Simulation summary

Task: estimate the rev-vdW-DF2 result for the band of the umbrella of CH3 bonded to Si (2 modes per cell) at the reacting site after the step O-H* + SiMe3(OMe) → O-SiMe2(OMe)* + CH4 on amorphous SiO2 surface carrying 4.1 × 10¹⁴ OH/cm² (cell area 1.5 nm²) (remark: not checked against measurements; one small patch, and a learned potential made the glass; the product may have lower forms).
Answer: infrared intensity (per cell, field normal to the surface) 23 km/mol